At the HSE06 level, N on B's site next to a vacancy of B in h-BN in P63/mmc (remark: N_B–v_B(+2) may not be converged) shows a (2+/+) level relative to the valence band maximum of 1.16 eV and a (2+/+) level's depth below the conduction band minimum of 4.39 eV.